Task: estimate the rev-vdW-DF2 result for the sublimation 1/2 Hf2(C8H14NO2)2(OiPr)6(s) → HfC17H35NO5(g) (C8H14NO2 has SMILES COCCN=C(C)C=C(C)[O-]) (1-formula-unit primitive cell of a hypothetical P-1 molecular crystal, packed as in the analogous Zr compound) (remark: this method missed its lab check on differences between like compounds; this functional's sublimation energies depend on the pseudopotentials).
Answer: static-lattice sublimation energy 173.1 kJ/mol and latent heat of sublimation at 298 K 167.5 kJ/mol